Calculated properties

We ran HSE06 hybrid DFT on amorphous gallium zinc oxide (Ga:Zn = 1:1 in atomic ratio) with interstitial oxygen (mean over 3 sites with 2 Ga + 2 Zn around the defect's anion) (remark: a learned potential made the glass; not checked against measurements; a lower hop is often missed) and found that its lowest single-hop barrier (charge -2, the spare oxide ion moves on) is 0.93 eV. We ran HSE06 (relaxed in HSE06) on a-SnO2 containing one V_O (site-averaged) (remark: a learned potential made the glass; not checked against measurements) and found that its lowest single-hop barrier (charge +2, the vacancy moves) is 0.79 eV.